{"formula": "Si3GeSn2", "sg": "Imm2", "xc": "r2SCAN meta-GGA", "mean electron mass [electron masses]": 0.27}
{"formula": "Sr3HfTi2O9", "sg": "P-3m1", "xc": "WC", "mean electron mass [electron masses]": 0.58}
{"formula": "ZrSn3C4", "sg": "P-43m", "xc": "WC", "mean electron mass [electron masses]": 0.40}
{"formula": "CdI2-type tin diselenide", "case": "2D form, 4 layers", "xc": "MS2", "mean electron mass [electron masses]": 0.32}
{"formula": "cadmium chloride", "sg": "R-3m", "case": "2D form, 3 layers", "xc": "DFT-LDA", "mean electron mass [electron masses]": 0.36}
{"formula": "Sn2SSe3", "sg": "Pm", "case": "sheet, 1 layer", "xc": "PBE+D3(BJ)", "remark": "doubtful", "mean electron mass [electron masses]": 0.33}
{"formula": "Al6AsP2Sb3", "sg": "Cm", "xc": "DFT (PBEsol)", "mean electron mass [electron masses]": 0.14}
{"formula": "rhombohedral germanium selenide", "case": "2D form, 2 layers", "xc": "DFT (PBE)", "mean electron mass [electron masses]": 0.32}
{"formula": "InAlO3", "sg": "R3c", "xc": "PBE+D3", "mean electron mass [electron masses]": 0.28}
{"formula": "InSc2AlO6", "sg": "R3", "xc": "DFT (PBE)", "mean electron mass [electron masses]": 0.49}
{"formula": "bismuth telluroiodide", "sg": "P6_3mc", "case": "2D form, 4 layers", "xc": "PBE+D3(BJ)", "mean electron mass [electron masses]": 0.52}
{"formula": "fluorite CdF2", "sg": "Fm-3m", "xc": "DFT (PBE)", "mean electron mass [electron masses]": 0.38, "experiment": "electron mass = 0.4 m_e"}